With HSE, we obtain for Sr on Hf's site next to interstitial Li in monoclinic HfO2 [P21/c] (net spin 0 μB at charge +1 and 1 μB at charge 0) (remark: one charge is never the lowest (negative U); one vibration describes it poorly; such values missed their lab check) a ħΩ (charge +1, +1/0 configuration coordinate) of 62 meV, a S (q = 0, from the q = +1 geometry) of 100 and a ħΩ (charge 0, +1/0 configuration coordinate) of 41 meV.

Calculations on Mg substituting for Ga complexed with Be substituting for Ga in wurtzite GaN (M_tot = 0 μ_B at q = 0, M_tot = 1 μ_B at q = -1) with r²SCAN (remark: one charge is never the lowest (negative U); the spin is unsure; one vibration describes it poorly; one charge would lose its carrier to a band; such values missed their lab check) yield a ħΩ (charge 0, 0/-1 configuration coordinate) of 45 meV and a ħΩ (charge -1, 0/-1 configuration coordinate) of 53 meV.

With r²SCAN, we obtain for Sn substituting for Si complexed with Al substituting for Si in low quartz (O₂Si) (net magnetization 2 μB (q = +1), 1 μB (q = 0), metastable geometry for q = 0) (remark: one charge would lose its carrier to a band; depends on the cell's size; such values missed their lab check) a ħΩ (charge +1, +1/0 configuration coordinate) of 14 meV, a reorganization energy in charge state 0, from the optimized geometry of charge state +1 of 0.44 eV, a S (q = 0, from the q = +1 geometry) of 9.7, a ħΩ (charge 0, +1/0 configuration coordinate) of 16 meV and an emission FWHM at 0 K for electron capture in charge state +1 of 0.49 eV.